Simulation summary

Formula  Space group  System  Method  Remark  Result
antifluorite Li2S  -  Cl_S center, 12.5% Cl  revTPSS  doubtful  total spin magnetic moment of the cell 0.191 μ_B; maximum local spin moment 0.002 μ_B
GaAlNAs  P3m1  -  LDA  -  density of states N(E) averaged over approximately E_F ± 0.2 eV 0.150 states/eV per atom; mean Fermi speed 4.207 10⁵ m/s
ordered Sn0.5Si0.5O2  Cmmm  V_O⁰ center (4-fold site), 24-atom cell  PBE0  -  calculated largest gap near E_F 4.093 eV; calculated energy separation between the highest filled and lowest empty states 4.093 eV
ZrSn2S6  -  free-standing 2D crystal  PBEsol  -  hole effective mass m_h* harmonically averaged over directions 0.332 m0
CaSiTe3  R3m  free-standing 2D crystal, 1 layer  PET-OMat-S (machine-learned potential)  doubtful: it includes the strain energy of another functional's geometry  enthalpy of formation -0.41 eV per atom
low-temperature Mn4Al11  -  Cr_Mn center (site 1 of 2), 1 in 8  MACE-MPA-0 (machine-learned potential)  -  substitution energy 0.52 eV
SnSi5C4Ge2  P3m1  -  PBEsol  -  a 3.336 Å; unit-cell edge length c 17.59 Å
spinel Sn3N4  -  V_Sn⁰ center (4-fold site), 28-atom cell, Sn-rich  SevenNet-0 (machine-learned potential)  -  defect formation energy 7.47 eV
InGa4P2As3  R3m  Bi_As center (next to 3 Ga and 1 In), 16.7% Bi  PBEsol  -  calculated energy separation between the highest filled and lowest empty states 0.000 eV
In3GaTe4  I-42m  (100) surface, 4.1 Å film  PBE  -  calculated E_g (direct) 0.733 eV
ordered AlAs0.5P0.5  P-4m2  Al_As⁰ center, 32-atom cell, from the pure elements  PBEsol  -  defect formation energy 3.91 eV
ordered Mg0.5Cd0.5Te  R3m  (11-20)-oriented surface, 11.4 Å film  PBEsol  -  E_surf 0.32 J/m^2
Ir2Ni  -  (0001)-oriented film, about 13 Å thick ({111} on the underlying cubic axes)  r²SCAN  doubtful  electron work function 5.48 eV
HfZr3S2Se4Te2  -  free-standing 2D crystal  PBEsol  doubtful  electron work function 5.10 eV
InBP2  P3m1  -  SevenNet-0 (machine-learned potential)  -  enthalpy of formation 0.13 eV per atom
TaMoSSe3  P3m1  H_i⁰ center, 24-atom cell  PBE+D3(BJ)  -  density of states N(E) averaged over approximately E_F ± 0.4 eV 0.265 states/eV per atom